Computed values

r2SCAN+rVV10 predicts that the reaction Se-Se + HCl → Se-Cl + H-Se of one molecule with one Se-Se bond in a-GeSe2 (at one 2.44 Å bond picked as typical, with the attacked Se bonded to 1 Ge and 1 Se, and the leaving Se to 1 Ge and 1 Se at an angle of 93° to the bond, with the molecule beside it, before it reacts) (remark: a learned potential made the glass) has a Bader charge of the attacked Se of -0.27 e, a Bader charge of the leaving Se of -0.22 e, a Bader charge of the molecule's Cl of -0.38 e and a Bader charge of the transferred H of 0.32 e.